First-principles data

| Crystal | Case | Functional | Energy of substitution [eV] |
|---|---|---|---|
| scheelite-type zirconium orthogermanate | platinum incorporated on the zirconium sublattice, 1 in 4 | r²SCAN | 11.71 |